[PBEsol] CaCu4Sn (F-43m): volume = 15.2 Å³/atom
[HSE06] RbK2TeH (P4/mmm): lattice constant a = 5.425 Å, lattice constant c = 5.530 Å, density = 2.982 g/cm³, mean distance to the nearest neighbour = 2.948 Å
[mBEEF] Pd2CuIn (I4/mmm): volume = 15.1 Å³/atom
[r2SCAN] Sc2N (P6_3mc): resistivity times mean free path, ρλ (along c) = 20.23 10⁻¹⁶ Ω m²
[PBEsol] BaAuAgSnGe (C2): density of states within about 0.2 eV of the Fermi level = 0.356 states/eV per atom
[HSE06] In3Al2P3As2 (Imm2): calculated band gap = 1.80 eV
[Hartree-Fock] Li3YAs2 (C2/m): volume = 19.0 Å³/atom
[HSE06] Na2SnCl5F (Cm): electron effective mass = 0.59 m_e